Simulation summary

ωB97M-V/SMD//B3LYP-D4 with no outer waters run on [Cd(C5H7O2)(H2O)5]+ in water, pentagonal bipyramidal, singlet, ligand bound by 2 carbonyl O; ligand, in any protonation state: acetylacetonate finished: IAO charge on Cd = 1.59 e, intrinsic atomic orbital charge on the acetylacetonate ligand = -0.79 e, mean IAO partial charge on the H₂O ligands = 0.04 e, intrinsic atomic orbital (IAO) charge of the most positive hydrogen = 0.430 e
ωB97M-V/SMD//B3LYP-D4 with no outer waters run on [Cd(C2H3O2)(H2O)6]+ in water, pentagonal bipyramidal, singlet, ligand bound by 1 carboxyl O; ligand, in any protonation state: acetate finished: IAO charge on Cd = 1.58 e, intrinsic atomic orbital charge on the acetate ligand = -0.77 e, mean IAO partial charge on the H₂O ligands = 0.03 e, intrinsic atomic orbital (IAO) charge of the most positive hydrogen = 0.432 e